DFT results

Task: estimate the r²SCAN result for Mg₅RhPd₄ (P4/mmm, #123).
Answer: electric field gradient (EFG) Vzz at rhodium nuclei 1.65 ×10²¹ V/m² and EFG asymmetry parameter η at the Rh site 0.00

Q: What does r²SCAN give for Mn₂RuSn (I-4m2, #119)?
A: The 5p orbital population per Sn atom (occupied states) is 3.2 and the mean energy of the filled tin 5p states measured from the Fermi level is -4.07 eV.

Q: What does r²SCAN give for Y₆Ge₂PSe₃ (C2/m, #12)?
A: The Y 4d partial density of states at the Fermi level per eV per Y atom is 0.28, the Ge 4s partial density of states at the Fermi level per eV per Ge atom is 0.001, the Ge 4p partial density of states at the Fermi level per eV per Ge atom is 0.090, the P 3p partial density of states at the Fermi level per eV per P atom is 0.041 and the Se 4p partial density of states at the Fermi level per eV per Se atom is 0.040.

Task: estimate the r²SCAN+U result for β-CrPO₄ (Cmcm, #63).
Answer: average spin moment per Cr atom including induced moments 3 Bohr magnetons

Q: What does r²SCAN+U give for K₈Co₃O₈ (C2/m, #12)?
A: The average Bader charge of K is 0.83 e, the average Bader charge of Co is 1.12 e and the average Bader charge of O is -1.25 e.

Q: What does r²SCAN give for Zr₄TaZn₅ (P4/mmm, #123)?
A: The density of states at the Fermi level with spin-orbit coupling is 0.27 per eV per atom and the cohesive energy with SOC is 3.94 eV/atom.

Task: estimate the r²SCAN result for CoRu₇ (P-6m2, #187).
Answer: 3d orbital population per Co atom (occupied states) 7.7, mean energy of the filled cobalt 3d states measured from the Fermi level -2.46 eV, 4d orbital population per Ru atom (occupied states) 7.2 and mean energy of the filled ruthenium 4d states measured from the Fermi level -3.33 eV

Task: estimate the r²SCAN result for ordered YGe₀.₅Si₀.₅ (P2₁/m, #11).
Answer: imaginary dielectric function ε2 (interband only) at 0.5 eV 9.3, imaginary dielectric function ε2 (interband only) at 0.75 eV 21, imaginary dielectric function ε2 (interband only) at 1 eV 20, imaginary dielectric function ε2 (interband only) at 1.25 eV 15, imaginary dielectric function ε2 (interband only) at 1.5 eV 13 and imaginary dielectric function ε2 (interband only) at 2 eV 12

Q: What does r²SCAN give for RhIr₂Pt (R3m, #160)?
A: The bulk modulus K is 322 GPa.

Task: estimate the r²SCAN result for Zr₅Co₂Rh (I4/mcm, #140).
Answer: 450 nm reflectance 54 %, 550 nm reflectance 58 %, 633 nm reflectance 59 % and 650 nm reflectance 60 %

Q: What does r²SCAN give for La₂MgSi₂ (P4/mbm, #127)?
A: The bulk modulus K is 65 GPa.

Task: estimate the r²SCAN shifted to the HSE06 gap result for LaVSe₃ (Pnma, #62).
Answer: theoretical E_onset − Eg 0.17 eV, energy at which direct absorption first reaches 10 per micrometre 1.35 eV, direct-transition absorption coefficient α(589 nm) 9.9 per μm and ideal solar conversion efficiency of a 0.5 micron thick PV cell without phonon-assisted absorption 20.4 %

Task: estimate the r²SCAN result for MgHfNi4 (F-43m) (remark: metallic, and in good metals electrons carry most of the heat).
Answer: electron thermal conductivity ke at 300 K (WF law) 31 W/m·K, Pugh ratio (K/G) 2.18, longitudinal acoustic velocity 5.46 km s⁻¹, transverse wave speed cT 2.91 km s⁻¹, average speed of sound 3.25 km s⁻¹, θD 412 K and minimum lattice thermal conductivity 1.1 W/m·K

Q: What does r²SCAN+U+rVV10 give for Co(H₃PO₄)₂(H₂PO₄)₂ (P-1, #2)?
A: The shear modulus of elasticity is 18.8 GPa, the modulus of elasticity is 48.0 GPa, the Poisson's coefficient ν is 0.27, the theoretical density is 2.57 g/cm^3, the bulk modulus −V(∂P/∂V) is 33.3 GPa and the universal anisotropy index (5G_V/GR + KV/KR − 6) is 1.3.

Q: What does HSE give for Mn₃TeO₈ (P1, #1)?
A: The largest absolute integrated magnetization in any Mn atomic sphere is 3.31 Bohr magnetons.

Q: What does r²SCAN give for BaRh₃Si₆ (Cmcm, #63)?
A: The 5p orbital population per Ba atom (occupied states) is 5.9, the mean energy of the filled barium 5p states measured from the Fermi level is -13.86 eV, the 4d orbital population per Rh atom (occupied states) is 8.4, the mean energy of the filled rhodium 4d states measured from the Fermi level is -3.94 eV, the 3p orbital population per Si atom (occupied states) is 2.7 and the mean energy of the filled silicon 3p states measured from the Fermi level is -4.21 eV.